Calculated properties

With rev-vdW-DF2, we obtain for AlCl2 surface species on a NiAl(100) slab with aluminum termination a shortest bond from adsorbate Al to surface Al of 2.59 Å, a shortest bond from adsorbate Cl to surface Al of 2.32 Å and a longest Al-Cl bond length within the adsorbate of 2.40 Å.